DFT results

With phonons alone in PBEsol, at 300 K, with spin-orbit coupling, we obtain for InPt$_{2}$Y$_{2}$ [P4/mbm] a phonon-limited resistivity at 300 K, with spin-orbit coupling of 47.56 μΩ cm and a mean free path of electrons at 300 K, with spin-orbit coupling of 4.1 nm. With phonons alone in PBEsol, at 300 K, with spin-orbit coupling, we obtain for MoTa$_{2}$S$_{6}$ [Cm] a phonon-limited resistivity at 300 K, with spin-orbit coupling of 108.61 μΩ cm and a mean free path of electrons at 300 K, with spin-orbit coupling of 2.2 nm. Calculations on ScZrOs2 [Fm-3m] with phonons alone in PBEsol, at 300 K, with spin-orbit coupling yield a phonon-limited resistivity at 300 K, with spin-orbit coupling of 8.50 μΩ cm and a mean free path of electrons at 300 K, with spin-orbit coupling of 15.3 nm.